First-principles data

| compound | space group | case | observed | method | result |
|---|---|---|---|---|---|
| cesium sodium lead fluoride (Cs2NaPbF6) | No. 225 | - | - | r2SCAN+U | calculated band gap 0.39 eV |
| Ni3Sn2S2 | I213 | - | - | r2SCAN meta-GGA | magnetic moment 0.00 μB per atom |
| BaEu2(BO3)2 | No. 8 | - | - | r2SCAN meta-GGA | largest atom-resolved magnetic moment 6.82 μB; magnetization 1.07 T; magnitude of the spin polarization at the Fermi level 98 %; ferromagnetic stabilization energy relative to the lowest competing magnetic order 4 meV per magnetic atom |
| potassium lanthanum iron oxide (KLa2FeO4) | No. 164 | - | - | HSE06 hybrid DFT | bandgap calculated with the HSE06 hybrid functional 1.05 eV |
| potassium sodium magnesium fluoride (KNaMg2F6) | No. 225 | - | - | r2SCAN+U | density 3.06 g/cm^3; E_compound − E_competing phases 29 meV per atom |
| AgSO4 | No. 82 | - | - | r2SCAN+rVV10 | atomic volume 12.9 Å³/atom |
| lithium gallium hydride (LiGaH4) | No. 31 | - | - | HSE06 hybrid DFT | calculated band gap 5.64 eV |
| titanium telluride (Ti3Te4) | No. 12 | - | - | DFT (PBE) | formation energy per atom -0.72 eV/atom |
| Co7Si | Im-3m | double counting: fixed, kelvin: 600 | - | PBEsol+DMFT at 600 K with a fixed double counting, paramagnetic | Eg (DMFT, paramagnetic) 0.0 eV; DMFT mass enhancement 3.1; DMFT Sommerfeld coefficient Cel/T per formula unit 281.1 mJ/(mol K²); max. long-lived local moment mz (DMFT, PM phase) 1.3 μB; max. local √⟨m_z²⟩ (DMFT) 1.76 μB |
| B2 TiCo | Pm-3m | - | - | DFT (PBE) | atomic volume 13.3 Å³/atom |
| V2O2N | No. 12 | - | - | r2SCAN meta-GGA | magnetic moment 0.60 μB per atom |
| intermetallic Ta5NiAl2 | No. 140 | - | - | r2SCAN meta-GGA | density 12.93 g/cm^3; E_compound − E_competing phases 76 meV per atom; crystal binding energy relative to isolated atoms 6.69 eV/atom; D(EF) 0.66 per eV per atom |
| NaScS2 | R-3m | - | - | DFT (PBE) | magnetic moment 0.00 μB per atom |
| CaTcSiO5 | No. 15 | - | - | r2SCAN meta-GGA | atomic volume 11.8 Å³/atom |
| hafnium nickel silicide (Hf3Ni4Si4) | No. 71 | - | - | DFT (PBE) | formation energy per atom -0.85 eV/atom |
| KFe2F6 | Imma | - | - | r2SCAN+U | atomic volume 15.4 Å³/atom |
| FeIn2O5H | No. 15 | - | - | r2SCAN+rVV10 | largest atom-resolved magnetic moment 3.90 μB; magnetization 0.00 T; ferromagnetic stabilization energy relative to the lowest competing magnetic order -64 meV per magnetic atom |
| LiSbS2 | No. 9 | - | - | r2SCAN+rVV10 | atomic volume 21.1 Å³/atom |
| lithium iridium oxide (Li4IrO4) | No. 10 | - | - | r2SCAN meta-GGA | density 5.55 g/cm^3; E_compound − E_competing phases 98 meV per atom; crystal binding energy relative to isolated atoms 4.36 eV/atom; D(EF) 0.22 per eV per atom |
| iron nickel nitride (Fe7NiN2) | No. 38 | - | - | r2SCAN meta-GGA | atomic volume 10.6 Å³/atom |
| cesium manganese fluoride (CsMn2F6) | No. 92 | - | - | r2SCAN+rVV10 | magnetic moment 1.00 μB per atom |
| CsCoFeTe3 | Ama2 | - | - | r2SCAN+rVV10 | atomic volume 32.3 Å³/atom |
| barium bismuth cobalt oxide (Ba2BiCoO6) | No. 139 | - | - | HSE06 hybrid DFT | calculated minimum vertical gap between the valence and conduction bands 1.71 eV; density 7.58 g/cm^3 |
| gadolinium zinc antimonide (Gd2ZnSb4) | No. 119 | - | - | r2SCAN meta-GGA | incompressibility 62 GPa |
| cesium silver tin arsenide (Cs3Ag2SnAs3) | No. 189 | - | - | r2SCAN+rVV10 | atomic volume 33.0 Å³/atom |
| In2Se3 | P-3m1 | - | - | r2SCAN+rVV10 | magnetic moment 0.00 μB per atom |
| CuVS2 | P63mc | - | - | r2SCAN meta-GGA | magnetic moment 0.00 μB per atom |
| witherite (BaCO3) | No. 62 | - | formation enthalpy -291.3 kcal/mol (witherite, single crystal, 298 K) | DFT (PBE) | formation energy per atom -2.29 eV/atom |
| KGe3AsSe5 | No. 1 | - | - | r2SCAN meta-GGA | atomic volume 28.2 Å³/atom |
| palladium zirconium fluoride (PdZrF6) | No. 148 | - | - | r2SCAN meta-GGA | atomic volume 15.4 Å³/atom |
| intermetallic La2Ir2Zn | No. 71 | - | - | r2SCAN meta-GGA | magnetic moment 0.00 μB per atom |
| cobalt oxide (Co3O4) | No. 12 | - | Co3O4 (Fd-3m): formation enthalpy -854 kJ/mol, or -1.26 eV/atom (298 K) | r2SCAN+U+rVV10 | formation energy per atom -1.03 eV/atom |